Crystal, Space group, System, Theory, Result
In3Al3GaP2As5, #8, -, HSE06 hybrid DFT, transverse wave speed cT in a polycrystalline solid 2.956 km s⁻¹; θD^el 337.4 K
Y5Sn3, I4/mcm, "(101) surface, 13.5 Å film", HSE06 hybrid DFT, work function Φ 3.3 eV